First-principles data

Compound	System	Functional	Remark	Result
bare W(110)	reaction [S]* + TaCl5 → Cl* + [S]TaCl4* at a full inhibitor layer of butanethiol (bound by BuSH → C4H9* + S* + ½ H2; 2.7 per nm²), 1.48 nm² cell	optB88-vdW//r²SCAN+rVV10	not checked against measurements; the separated products may be too high	ΔE$_{rxn}$ (separated reactants → separated products) 2.96 eV
decomposition of chemisorbed or physisorbed CH$_3$Cl to surface-bound CH$_3$ and Cl on N/Ti-terminated TiN(100)	-	rev-vdW-DF2	not checked against measurements	energy change of the surface reaction, each species adsorbed on its own -1.43 eV
the reaction AlCl2* → AlCl* + Cl* on Al/Co-terminated CoAl(110)	-	optB88-vdW//rev-vdW-DF2	this method puts whole depositions too far uphill	energy change of the surface reaction, each species adsorbed on its own -0.27 eV
surface reaction SiH$_2$N(CH$_3$)$_2$_ads → N(CH$_3$)$_2$_ads + SiH$_2$_ads on CoSi$_2$(111), Si termination	-	RPBE//rev-vdW-DF2	not checked against measurements	energy change of the surface reaction, each species adsorbed on its own 0.35 eV